DFT results

| Compound | Space group | System | Theory | Remark | Calculated bandgap [eV] |
|---|---|---|---|---|---|
| Ag3Cu3Ga2 | Pmmm | - | r2SCAN+SOC | - | 0.00 |
| ZnSb₂Te | R3m | - | r2SCAN+D3(BJ) | doubtful: the gap is so narrow that the bands may be crossed or inverted | 0.08 |
| Pt₂In | P6₃/mmc | pressure: 10 GPa | r2SCAN | - | 0.00 |
| Pd5CuP | P4/mmm | - | HSE12s | - | 0.00 |